Compound  Case  Theory  Remark  Result
amorphous InGaZnO4 with 6.9 OH per nm²  surface O atom (bonded to 2 Ga, and to Zn of the adsorbate; 1.2 Å below the adsorbate-free surface's top heavy atom) beside the adsorbed product of the step O-ZnEt* + H2O → O-Zn(OH)* + C2H6 (earlier: ZnEt2 binds at O-H and loses Et as C2H6), coverage 0.86 per nm²  HSE06 ΔSCF on r2SCAN+rVV10 geometries  its lab check passed, but had no case like this; one small patch, and a learned potential made the glass; the surface is metastable, as it has a lower form; the product may have lower forms  oxygen 1s ionisation energy referred to the adsorbate-free surface's vacuum level after calibration against a single measured line 535.76 eV; O 1s relative binding energy (substrate line set to zero) 1.23 eV
methylated amorphous SiO2 (a model of SiOCH), with 2.8 Si-CH3 and 1.4 OH per nm², carrying the product of O-H* + Mo(NtBu)2(NMe2)2 → O-Mo(NtBu)2(NMe2)* + HNMe2  H2 adsorbed, supercell area of 1.45 nm²  rev-vdW-DF2//r2SCAN+rVV10  not checked against measurements; one patch of a glass that a learned potential made; the reference surface relaxed to a lower form; the slab may have a lower form  molecular ΔE<sub>ads</sub> (negative for binding) -0.06 eV